crystal; space group; method; result
Ti15S28; P-3; r2SCAN+rVV10; "ρ 3.31 g cm⁻³; energy relative to competing phases -3 meV atom⁻¹; cohesion energy 5.27 eV/atom; DOS at EF 0.39 per eV per atom"
V13O16; I-43m; r2SCAN, by a search for non-collinear orders; net moment μ_net with unconstrained spin directions 0.00 μB per formula unit
LiInO2; I41/amd; r2SCAN+rVV10; energy relative to competing phases -44 meV atom⁻¹
Hf8GeSi7; Pm; r²SCAN; average vacancy-set energy 2.05 eV